Computed values

Calculations on a surface Ge atom (bonded to 4 Ge; 0.8 Å below the surface's top heavy atom; one of 9 alike) of hydrogen-passivated Ge(111) surface with one H per outermost Ge atom with r2SCAN ΔSCF on r2SCAN+rVV10 geometries (remark: a 3p hole stands in for the 3d one) yield a binding energy Eb of the germanium 3d5/2 level with respect to the vacuum level on a scale anchored to one measured peak of 33.84 eV, an EB(Ge 3d5/2) − EB(substrate Ge 3d5/2) of 0.07 eV, an initial-state Ge 3d5/2 chemical shift referenced to the substrate signal of -0.02 eV and a final-state component of the Ge 3d5/2 CLS (referenced to the substrate line) of 0.09 eV.

With HSE06 ΔSCF on r2SCAN geometries, we obtain for a Zn atom (neighbours O at 1.95, 2.00 and 2.03 Å; H at 1.69 Å; nearest metal In at 2.85 Å; 1.69 Å from the defect) at interstitial H (charge -1; as H on metal; nearest metals Zn at 1.7 Å, In at 1.9 Å, Ga at 2.9 Å, Zn at 3.4 Å and Zn at 3.5 Å) in amorphous oxide with a metal composition of In:Ga:Zn = 1:1:2 (remark: not checked against measurements; a learned potential made the glass; usually not the lowest form at this charge; without the cell's charged background, about 0.2 eV higher per unit of positive charge) a Zn 2p core-level binding energy shift relative to the Zn average in the defect-free film of 0.41 eV.